{"formula": "hexachlorobenzene (C₆Cl₆)", "case": "-0.5% biaxial strain in the (100) plane", "xc": "HSE06+D3", "calculated bandgap energy [eV]": 4.64}
{"formula": "C6H6I2N2O", "sg": "P-1", "xc": "LDA", "remark": "doubtful", "harmonic mean of the directional hole effective masses [m_e]": 4.118}